Within r2SCAN+rVV10, the etch step (*Si)3Si(NH2) + HF(g) → (*Si)2SiF(NH2) + *SiH (HF breaking the Si-Si back bond) on H-terminated Si(111) (one H per surface Si atom) (1.15 nm² surface cell) (remark: its k-points omit Γ, so the gap may be too wide) is found to have an E_HOMO (slab, before reaction, vs. vacuum) of -4.80 eV and a lowest unoccupied level of the slab relative to the vacuum level before reaction of -3.37 eV.
Within r2SCAN+rVV10, a full inhibitor layer of butyl(dimethylamino)dimethylsilane (bound by SiMe2(nBu)(NMe2) + H* → SiC6H15* + C2H7N) on methylated amorphous SiO₂ with 2.8 Si-CH₃/nm² and 1.4 OH/nm² (model of SiOCH) (grafting density 0.7 molecules/nm², 1.45 nm² simulation cell) (remark: another form might fill its gaps; one patch of a glass that a learned potential made; the slab may have a lower form) is found to have an absolute energy of the slab's highest occupied level (vs. vacuum) of -6.58 eV and a lowest unoccupied eigenvalue of the slab, aligned to the vacuum level of -1.23 eV.